Within PBEsol on HSE06 geometries, an O vacancy (charge 0; 3.5 Å into the amorphous HfO2 from the SiO2/HfO2 interface nearest the channel's upper face; nearest its centre are Hf at 2.0 Å, Hf at 2.0 Å and Hf at 2.2 Å) in a stack of HfO2/SiO2 on a (001)-oriented silicon substrate (remark: atoms' shifts narrowly missed their lab check; one small model of the interface) is found to have a defect-induced initial-state ΔEB(Hf 4f) for one atom at a distance of 3.6 Å from the defect center of 0.04 eV, a defect-induced initial-state ΔEB(O 1s) for one atom at a distance of 3.7 Å from the defect center of 0.01 eV and a defect-induced initial-state ΔEB(Hf 4f) for one atom at a distance of 3.7 Å from the defect center of 0.08 eV.
An O vacancy with added H (charge -1; 1.5 Å into the amorphous HfO2 from the interface; nearest its centre are H at 0.0 Å, Hf at 2.0 Å and Hf at 2.1 Å) in a stack of amorphous HfO2 on amorphous SiO2 was studied in PBEsol on HSE06 geometries (remark: atoms' shifts narrowly missed their lab check; one small model of the interface), where its defect-induced initial-state ΔEB(Hf 4f) for one atom at a distance of 2.0 Å from the defect center equals -0.09 eV, its defect-induced initial-state ΔEB(Hf 4f) for one atom at a distance of 2.1 Å from the defect center equals -0.26 eV, its defect-induced initial-state ΔEB(Hf 4f) for one atom at a distance of 2.2 Å from the defect center equals -0.40 eV, its defect-induced initial-state ΔEB(O 1s) for one atom at a distance of 2.3 Å from the defect center equals 0.19 eV, its defect-induced initial-state ΔEB(O 1s) for one atom at a distance of 2.4 Å from the defect center equals -0.46 eV and its defect-induced initial-state ΔEB(O 1s) for one atom at a distance of 2.5 Å from the defect center equals -0.42 eV.